First-principles data

crystal	symmetry	case	method	result
Sr2TeBr2	R-3m, no. 166	+2.25% uniaxial strain parallel to [0001]	DFT-LDA	E_strain 0.749 meV per atom; uniaxial stress (tension positive) 0.344 GPa
AgIn3Sb2Te2	P-4m2	+3% biaxial strain in the (001) plane	r²SCAN	E_strain 8.992 meV per atom; average in-plane stress (tensile positive) 1.327 GPa
wurtzite GaAs	P63mc	+6.75% shear strain between [0001] and [11-20]	MS-B86bl	E_strain 12.79 meV per atom; σ_shear 2.213 GPa
rock salt CdS	-	+0.5% uniaxial strain parallel to [111]	MS-B86bl	E_strain 0.083 meV per atom; uniaxial stress (tension positive) 0.457 GPa
NaCl-type SrO	-	-1.6% uniaxial strain parallel to [111]	PET-MAD-S 1.6 (machine-learned potential)	E_strain 1.878 meV per atom; uniaxial stress (tension positive) -2.140 GPa
InAgAt4	I-4, no. 82	+0.8% equibiaxial strain in (001)	GGA-PBEsol	E_strain 0.143 meV per atom; average in-plane stress (tensile positive) 0.077 GPa
Ga3In3SSe5	Cm, no. 8	+1% equibiaxial strain in (001)	rVV10	E_strain 0.942 meV per atom; average in-plane stress (tensile positive) 0.531 GPa
SnIn2ZnN4	I-4, no. 82	shear strain of +4.5% between the [100] and [001] directions	GGA-PBEsol	E_strain 7.982 meV per atom; σ_shear 3.961 GPa
CuAu3	Pm-3m, no. 221	shear strain of +2.4% between the [110] and [001] directions	HISS	E_strain 0.786 meV per atom; σ_shear 0.862 GPa
Al4SiC4	P6_3mc, no. 186	+0.75% equibiaxial strain in (0001)	PET-OMAD-S (machine-learned potential)	E_strain 1.745 meV per atom; average in-plane stress (tensile positive) 3.278 GPa
Hf3ZrO8	P-4m2	-2.25% biaxial strain in the (100) plane, other dimensions held	DFT-LDA	E_strain 17.90 meV per atom; average in-plane stress (tensile positive) -12.60 GPa
ZrBaF6	Cmme, no. 67	-1.5% equibiaxial strain in (001)	GGA-PBEsol	E_strain 2.424 meV per atom; average in-plane stress (tensile positive) -1.716 GPa
Mg2LaZn2	I4/mmm	-3% biaxial strain in the (110) plane, other dimensions held	SevenNet-l3i5 (machine-learned potential)	E_strain 15.29 meV per atom; average in-plane stress (tensile positive) -3.804 GPa
InSc3N4	Pm-3m, no. 221	-3% uniaxial deformation along [111], cell otherwise fixed	MACE-MPA-0+D3(BJ) (machine-learned potential)	E_strain 13.87 meV per atom; uniaxial stress (tension positive) -13.14 GPa
Pb5Sn3Rh4	P-43m, no. 215	+2.4% uniaxial strain parallel to [110]	HSE	E_strain 2.828 meV per atom; uniaxial stress (tension positive) 1.834 GPa
3R-WSe2	R3m	+1% biaxial strain in the (0001) plane, other dimensions held	optB88-vdW	E_strain 2.751 meV per atom; average in-plane stress (tensile positive) 1.995 GPa